Calculated properties

crystal, space group, theory, remark, ΔHf [eV per atom], measured
ZnScRbBr4Cl2, "C2, no. 5", DFT (PBEsol), -, -1.66, -
CuAgSr2Se4, "C2/m, no. 12", DFT (PBEsol), -, -0.94, -
MgNa2I4, "I4/mmm, no. 139", BLYP, -, -1.16, -
Al4NAs2P, "R3m, no. 160", AM05, doubtful: it includes the strain energy of another functional's geometry, -0.37, -
Y6C2NO3, "C2/m, no. 12", DFT (r2SCAN), -, -2.23, -
Ta2C, "P-31m, no. 162", SOGGA11, -, -0.78, Ta2C (P-3m1): formation enthalpy = -203 kJ/mol (298 K)
Ag4Mg2EuSr5, "I4/mmm, no. 139", rMS-RPBEl, doubtful: it includes the strain energy of another functional's geometry, -0.13, -
ordered Cs1.5K0.5AuP, "Pm, no. 6", r²SCAN+D4, doubtful: it includes the strain energy of another functional's geometry, -0.54, -
B3PAsSb, "Cm, no. 8", DFT-LDA, doubtful: it includes the strain energy of another functional's geometry, 0.02, -
GaAg3Ba, "I4mm, no. 107", r²SCAN-L, -, -0.24, -
HgPd7, "Fm-3m, no. 225", hybrid DFT (HSE06), -, -0.13, -
In3P2As, "P3m1, no. 156", r²SCAN+rVV10+SOC, -, -0.35, -